Q: What does DFT-r2SCAN give for ScNiAs [Pnma] (remark: metallic, and in good metals electrons carry most of the heat)?
A: The K/μ is 1.82, the v_l is 6.06 km/s, the transverse sound velocity is 3.41 km/s, the mean sound velocity v_m is 3.80 km/s, the characteristic Debye temperature Θ is 457 K and the minimum lattice thermal conductivity is 1.2 W/mK.